Simulation summary

| compound | symmetry | system | method | remark | result |
|---|---|---|---|---|---|
| wurtzite zinc(II) oxide | - | Ce atom occupying a Zn lattice site (Ce_Zn), +2 charge state, 1 × 10²⁰ defects per cm³, excluding phonon scattering by free carriers | r2SCAN + T-matrix and Boltzmann transport | this method missed its lab check on dopants that give free carriers; the longest shear waves are probably too slow | mean phonon-defect scattering rate at 0.5 THz (mass perturbation only) 0.017 ns⁻¹; mean phonon-defect scattering rate at 1 THz (mass perturbation only) 0.30 ns⁻¹ |
| cubic zinc(II) selenide | - | Al atom occupying a Zn lattice site (Al_Zn), +1 charge state, 1 × 10²⁰ defects per cm³, excluding phonon scattering by free carriers | HSE06 (partly with r2SCAN force constants) + T-matrix and Boltzmann transport | the same calculation in r2SCAN missed its lab check on dopants that give free carriers | mean phonon-defect scattering rate at 0.5 THz (mass perturbation only) 0.0063 ns⁻¹; mean phonon-defect scattering rate at 1 THz (mass perturbation only) 0.13 ns⁻¹; mean phonon-defect scattering rate at 1.5 THz (mass perturbation only) 0.96 ns⁻¹; mean phonon-defect scattering rate at 2 THz (mass perturbation only) 6.2 ns⁻¹; mean phonon-defect scattering rate at 3 THz (mass perturbation only) 39 ns⁻¹ |
| magnesia | Fm-3m | As atom occupying a Mg lattice site (As_Mg), charge state q = 0, spin S = 1/2, defect density 1×10²⁰ cm⁻³ | r2SCAN + T-matrix and Boltzmann transport | this method missed its lab check; leaves out scattering by the defect's spin or reorientation | mean phonon-defect scattering rate at 2 THz (mass perturbation only) 0.50 ns⁻¹; mean phonon-defect scattering rate at 3 THz (mass perturbation only) 4.0 ns⁻¹; mean phonon-defect scattering rate at 4 THz (mass perturbation only) 28 ns⁻¹; mean phonon-defect scattering rate at 6 THz (mass perturbation only) 160 ns⁻¹; mean phonon-defect scattering rate at 8 THz (mass perturbation only) 35 ns⁻¹; mean phonon-defect scattering rate at 12 THz (mass perturbation only) 19 ns⁻¹ |
| β-silicon carbide | - | Y atom occupying a Si lattice site (Y_Si), charge state q = 0, spin S = 1/2, defect density 1×10²⁰ cm⁻³ | HSE06 (partly with r2SCAN force constants) + T-matrix and Boltzmann transport | the same calculation in r2SCAN missed its lab check; leaves out scattering by the defect's spin or reorientation; from a small supercell, whose images affect the defect strongly | mean phonon-defect scattering rate at 2 THz (mass perturbation only) 0.37 ns⁻¹; mean phonon-defect scattering rate at 3 THz (mass perturbation only) 2.5 ns⁻¹; mean phonon-defect scattering rate at 4 THz (mass perturbation only) 13 ns⁻¹; mean phonon-defect scattering rate at 6 THz (mass perturbation only) 260 ns⁻¹; mean phonon-defect scattering rate at 8 THz (mass perturbation only) 100 ns⁻¹; mean phonon-defect scattering rate at 12 THz (mass perturbation only) 55 ns⁻¹ |